Q: What does r²SCAN+rVV10 give for the (01-12) surface of LiRaPt2Al2 (P-3m1)?
A: The surface energy is 1.03 J/m².

Task: estimate the r2SCAN result for a (101) slab of tetragonal Mo₂N.
Answer: surface energy 2.31 J/m²

Q: What does r²SCAN+rVV10 give for a (101) slab of La₄CaN₄H (No. 87)?
A: The surface energy is 0.98 J/m².

Task: estimate the r2SCAN result for a (101̄1) slab of Pd₂KCs₂ (No. 148) (same orientation, cut at a different position) (remark: may be polar).
Answer: surface energy 0.20 J/m²

Task: estimate the PBE result for the (0001) surface of CsTh4As5 (R-3m).
Answer: surface energy 0.32 J/m²

Task: estimate the PBE result for a (001) slab of Th₅Ge₂S₃ (No. 139).
Answer: surface energy 0.75 J/m²

Task: estimate the r²SCAN+rVV10 result for a (103) slab of YbCs₂I₂Br₂ (No. 139) (remark: perhaps lowered by a distortion).
Answer: surface energy 0.25 J/m²

Task: estimate the r²SCAN+rVV10 result for a (110) slab of Na₂CO₃ (No. 12).
Answer: surface energy 0.60 J/m²